AgCuLaY (F-43m, cubic) by LDA (VWN) -> DOS within ~0.2 eV of E_F 0.861 states/eV per atom, average electron speed at the Fermi level 3.530 10⁵ m/s
(0 0 1)-oriented RhSb surface (Pnma, orthorhombic), 9.5 Å thin film by HSEsol -> DOS within ~0.2 eV of E_F 0.290 states/eV per atom
NbSiSb (P4/nmm), (100) surface, 5.4 Å film by HSE06 -> DOS within ~0.2 eV of E_F 0.432 states/eV per atom
(1 1 0)-oriented BaCa2Mg surface (P4mm, tetragonal), 5.8 Å thin film by PBEsol (remark: doubtful) -> DOS within ~0.2 eV of E_F 1.180 states/eV per atom
(0 0 1)-oriented SiZr2 surface (I4/mmm, tetragonal), 7.6 Å thin film by HSE06 -> DOS within ~0.2 eV of E_F 0.934 states/eV per atom
La3Ag2Zn (P4/mmm), (101) surface, 10.6 Å film by TASK (remark: doubtful) -> DOS within ~0.2 eV of E_F 0.713 states/eV per atom
(1 1 0)-oriented Nb5Ru surface (P4/mmm, tetragonal), 6.8 Å thin film by HISS -> DOS within ~0.2 eV of E_F 0.898 states/eV per atom
(1 1 0)-oriented Mo2NbTa surface (P4/mmm, tetragonal), 4.5 Å thin film by PBEsol -> DOS within ~0.2 eV of E_F 1.417 states/eV per atom